1. ZrTe2 [P-3m1], +1.5% biaxial strain in the (0001) plane, other dimensions held: DFT-LDA (remark: without LO-TO splitting) highest zone-center phonon 216 cm-1
2. CrMoN2 [Pmm2, no. 25]: MACE-MPA-0 (machine-learned potential) (remark: without LO-TO splitting) highest zone-center phonon 536 cm-1